Simulation summary

Q: What does DFT-HSE06 give for Mg on Y's site in cubic Y2O3 (Ia-3) (on the 24d site with 6 O neighbours at a mean 2.28 Å) (remark: the host's gap may be too narrow; not checked against measurements)?
A: The E(2+/+) - E_VBM is 0.68 eV, the E_CBM - E(2+/+) is 4.97 eV, the E(+/−) - E_VBM is 1.19 eV and the E_CBM - E(+/−) is 4.46 eV.

Task: estimate the DD-RSH-CAM result for In on Ti's site in rutile TiO2 (P42/mnm) (remark: a lower state may be missing; this method missed its lab check).
Answer: E(+/0) - E_VBM 0.12 eV, E_CBM - E(+/0) 3.95 eV, E(0/−) - E_VBM 0.82 eV and E_CBM - E(0/−) 3.26 eV

Task: estimate the DD-PBE0 on r2SCAN geometries result for an excess Zn atom in non-crystalline Si3N4 (mean over cells' lowest sites) (remark: not checked against measurements; a learned potential made the glass; the guest binds to a flaw of the glass in some cells; a charge between them is left out, as it didn't stay on the guest).
Answer: E(2+/0) - E_VBM 2.28 eV

Task: estimate the DD-RSH-CAM result for W at an interstitial site in wurtzite CdSe (P63mc) (remark: a lower state may be missing; spin-orbit coupling matters here, and is left out; less sure for a partly filled d or f shell; this method missed its lab check).
Answer: E(3+/2+) - E_VBM 1.72 eV and E_CBM - E(3+/2+) 0.38 eV